ordered InTe0.5S0.5 in P4/mmm; DFT-LDA; near-Fermi-level density of states (DOS, window half-width ≈ 0.2 eV) 0.366 states/eV per atom; average band velocity magnitude at EF 8.910 10⁵ m/s
CsCl-type MgPd in Pm-3m; GGA-PBE; near-Fermi-level density of states (DOS, window half-width ≈ 0.2 eV) 0.430 states/eV per atom
PtS4V in P2/m; RPBE; near-Fermi-level density of states (DOS, window half-width ≈ 0.2 eV) 0.413 states/eV per atom; spin polarization near the Fermi level 78.58 %; maximum atom-resolved spin moment 1.135 μ_B
Br5ClFeMg2 in P3m1; r2SCAN meta-GGA; near-Fermi-level density of states (DOS, window half-width ≈ 0.2 eV) 0.318 states/eV per atom; spin polarization near the Fermi level -100 %; maximum atom-resolved spin moment 3.600 μ_B
NbS2Se2Sn in P2/m, biaxially strained by -2.4% in the (100) plane, cell otherwise fixed; DFT-LDA; near-Fermi-level density of states (DOS, window half-width ≈ 0.2 eV) 0.461 states/eV per atom; average in-plane normal stress (+ tensile, − compressive) -3.814 GPa
W5Co3Pt2 in P4/mmm, on the lattice of Fe5Co3Pt2; GGA-PBE; near-Fermi-level density of states (DOS, window half-width ≈ 0.2 eV) 1.123 states/eV per atom
H2InScTe2 in Pmm2; GGA-PBEsol (remark: doubtful: the k-mesh, or the interpolation on it, may be too coarse); near-Fermi-level density of states (DOS, window half-width ≈ 0.2 eV) 0.224 states/eV per atom
Sb2SrZn2 in P-3m1, pressurized to 8 GPa; GGA-PBEsol (remark: doubtful); near-Fermi-level density of states (DOS, window half-width ≈ 0.2 eV) 0.044 states/eV per atom
LaRu2Si2 in I4/mmm; revPBE; near-Fermi-level density of states (DOS, window half-width ≈ 0.2 eV) 0.447 states/eV per atom
NiRhRu in P3m1, lattice parameters set to RuCoNi values; r2SCAN meta-GGA; near-Fermi-level density of states (DOS, window half-width ≈ 0.2 eV) 1.290 states/eV per atom; average band velocity magnitude at EF 3.817 10⁵ m/s
YMnAs2 in P4/nmm; GGA-PBE; near-Fermi-level density of states (DOS, window half-width ≈ 0.2 eV) 0.428 states/eV per atom; spin polarization near the Fermi level 1.24 %; maximum atom-resolved spin moment 1.922 μ_B
Cl6K2Ta in Fm-3m; DFT-LDA; near-Fermi-level density of states (DOS, window half-width ≈ 0.2 eV) 0.683 states/eV per atom
As2Ga2Mg in R-3m; r2SCAN meta-GGA; near-Fermi-level density of states (DOS, window half-width ≈ 0.2 eV) 0.075 states/eV per atom
hcp La in P63/mmc, +1.6% biaxial strain in the (0001) plane, other dimensions held; PBEsol+SOC; near-Fermi-level density of states (DOS, window half-width ≈ 0.2 eV) 2.051 states/eV per atom
CdSnTe2 in P-6m2, lattice parameters set to SnZnTe2 values; rev-vdW-DF2; near-Fermi-level density of states (DOS, window half-width ≈ 0.2 eV) 0.458 states/eV per atom
As2CaPd2 in I4/mmm, (001) in-plane biaxial strain of +1%; GGA-PBEsol; near-Fermi-level density of states (DOS, window half-width ≈ 0.2 eV) 0.362 states/eV per atom; strain energy Es 1.221 meV per atom; average in-plane normal stress (+ tensile, − compressive) 1.007 GPa
AuInSn2 in P-3m1; r2SCAN+D3(BJ); near-Fermi-level density of states (DOS, window half-width ≈ 0.2 eV) 0.326 states/eV per atom; average band velocity magnitude at EF 9.664 10⁵ m/s
N3Sc2Y in P-3m1; TPSS; near-Fermi-level density of states (DOS, window half-width ≈ 0.2 eV) 0.022 states/eV per atom
PtSi4Ti in F222, pressurized to 20 GPa; LDA (VWN); near-Fermi-level density of states (DOS, window half-width ≈ 0.2 eV) 0.550 states/eV per atom
CrMoN2 in P-6m2; GGA-PBE (remark: not the ground state); near-Fermi-level density of states (DOS, window half-width ≈ 0.2 eV) 0.608 states/eV per atom; average band velocity magnitude at EF 2.627 10⁵ m/s; spin polarization near the Fermi level 46.30 %; maximum atom-resolved spin moment 1.256 μ_B
Te2Zr, sheet, uniaxial Δa/a0 = -0.5%, with a the shortest lattice vector; DFT-LDA; near-Fermi-level density of states (DOS, window half-width ≈ 0.2 eV) 0.317 states/eV per atom; strain energy Es 0.109 meV per atom; uniaxial stress as force per unit width (positive for tension) -0.260 N/m
B2LuOs3 in P6/mmm, (10-10) in-plane biaxial strain of +1.6%; r2SCAN+SOC; near-Fermi-level density of states (DOS, window half-width ≈ 0.2 eV) 0.528 states/eV per atom
CoRuTaTi in P4mm; LDA (VWN); near-Fermi-level density of states (DOS, window half-width ≈ 0.2 eV) 1.084 states/eV per atom; average band velocity magnitude at EF 2.678 10⁵ m/s; spin polarization near the Fermi level -2.63 %; maximum atom-resolved spin moment 0.741 μ_B
Hf5AlSiC3 in R3m, +2% biaxial strain in the (0001) plane; GGA-PBEsol; near-Fermi-level density of states (DOS, window half-width ≈ 0.2 eV) 0.306 states/eV per atom; strain energy Es 12.44 meV per atom; average in-plane normal stress (+ tensile, − compressive) 6.808 GPa